Pu2NBr3 (space group C2/m)
functional: r2SCAN+rVV10
modulus of the N atomic spin moment with SO coupling: 0.18 μB
total spin moment M_spin with spin–orbit coupling (SOC): 9.71 μB per formula unit

triclinic NiSb2F12 (space group P-1)
functional: r2SCAN+U+rVV10
modulus of the Ni atomic spin moment with SO coupling: 1.77 μB